First-principles data

## BaAg2GeSe3S (No. 1)
r2SCAN+rVV10 shifted to the HSE06 gap results
refractive index at 589 nm (at 47° from a): 2.67
refractive index at 589 nm (at 39° from b): 2.89
refractive index at 589 nm (at 44° from c): 2.92

## RbLaTe2O8 (No. 15)
r2SCAN shifted to the HSE06 gap results
refractive index at 589 nm (along b): 1.92
refractive index at 589 nm (at 15° from c): 1.92
refractive index at 589 nm (at 54° from a): 1.95

## HgRu2O6 (No. 162)
r2SCAN shifted to the HSE06 gap results
refractive index at 589 nm (across c): 4.42
refractive index at 589 nm (along c): 3.58

## NaFeTiS3 (No. 11)
r2SCAN shifted to the HSE06 gap results
refractive index at 589 nm (at 23° from a): 2.47
refractive index at 589 nm (along b): 3.91
refractive index at 589 nm (at 43° from c): 3.99

## Sr2PN3 (No. 63)
r2SCAN shifted to the HSE06 gap results
refractive index at 589 nm (along a): 2.24
refractive index at 589 nm (along b): 2.18
refractive index at 589 nm (along c): 2.15

## SrGaO(BO3) (No. 55)
r2SCAN shifted to the HSE06 gap results
refractive index at 589 nm (along a): 1.61
refractive index at 589 nm (along b): 1.62
refractive index at 589 nm (along c): 1.65

## CsTl2MgF5 (No. 71)
r2SCAN shifted to the HSE06 gap results
refractive index at 589 nm (along a): 1.82
refractive index at 589 nm (along b): 1.78
refractive index at 589 nm (along c): 1.76

## AgClO4·H2O (No. 61)
r2SCAN+rVV10 shifted to the HSE06 gap results
refractive index at 589 nm (along a): 1.67
refractive index at 589 nm (along b): 1.69
refractive index at 589 nm (along c): 1.69